Simulation summary

* polar o-HfO₂ with 6.25% of the cations replaced by Lu and 1.56% of the O sites left vacant as compensation, film orientation (111), -2% biaxial strain, single quasi-random Hf₃₀Lu₂O₆₃ supercell, lowest unconstrained path located for switching 32 formula units: HSE06 on r2SCAN+rVV10 geometries theoretical band gap (at the transition state) 5.52 eV
* an extra Ag atom in hydrogenated amorphous silicon nitride (SiN:H) with 20% H, charge +2, Fermi level at mid-gap, mean over cells' lowest sites: DFT (r2SCAN) (remark: not checked against measurements; the glass is a bond-switching model; charge or spin leaves the guest in some cells; the glass settled further in some cells; the guest binds to a flaw of the glass in some cells) solution energy (against bulk Ag) 4.21 eV, solution energy (against a free Ag atom) 1.34 eV
* RhSi (Pnma), free-standing 0.61 nm diameter [100] nanowire, 12 atoms per repeat, as Rh6Si6: RPBE on rescaled r2SCAN geometries (remark: functionals differ widely on its moments) largest atomic magnetic moment 0.00 μB
* Al(C2H5)2(hfac) adsorbed on Al/Cu-terminated θ-CuAl2(101), hfac: hexafluoroacetylacetonate: rev-vdW-DF2 (remark: this method missed its lab check) adsorption energy (negative if bound) -1.83 eV, formation energy (against Al(s), CH4(g), H2O(g), HF(g) and H2(g)) 8.89 eV